Calculated properties

In2O3 (amorphous), O atom (bonded to 5 In; to 4 In without the defect; 3.39 Å from the defect) at an O vacancy (charge +2; the missing O was bonded to 4 In; nearest metals In at 1.9 Å, In at 2.3 Å, In at 2.6 Å, In at 2.8 Å and In at 3.0 Å) by LAK on r2SCAN geometries (remark: such values missed their lab check; a learned potential made the glass) -> ¹⁷O QCC (C_Q) -1.48 MHz
a free-standing (010) film of 6 cation layers cut from monoclinic (P21/c) ZrO2, with 1 H2O taken up on each face per 27 Å² cell by r2SCAN+rVV10 (remark: not checked against measurements) -> surface stress f along the 5.13 Å cell axis (f > 0 for tension) 0.27 N/m, surface stress σs perpendicular to the 5.13 Å cell vector (negative if compressive) 1.44 N/m, magnitude of the surface stress fxy (x along the 5.13 Å cell edge) 1.26 N/m